First-principles data

With HSE06, we obtain for In4BP4Bi (space group Imm2) an E_f of 0.04 eV per atom. With r²SCAN, we obtain for orthorhombic SrNi2Si2N (space group Fmmm) an average volume per atom of 14.5 A^3/atom. With rev-vdW-DF2, we obtain for rhombohedral Ba2LaPt3Sn3 (space group R32) an E_f of -0.83 eV per atom. With PET-OMAD-S (machine-learned potential), we obtain for monoclinic ordered Si0.5Sn0.25Ge0.25 (space group Cc) a Γ-point frequency of the computational cell's topmost phonon branch of 473.7 cm-1 and a mixing enthalpy with respect to C2/c SiGe and C2/c SiSn of 10.02 meV per atom.